DFT results

At the r²SCAN level, the 8 Ga atoms in amorphous In-Ga-Zn oxide (In:Ga:Zn = 5:1:3) (defect-free, quenched sample 1) (remark: such values missed their lab check; a learned potential made the glass) shows a mean size of the quadrupole coupling C_Q of ⁷¹Ga (over all) of 16.7 MHz.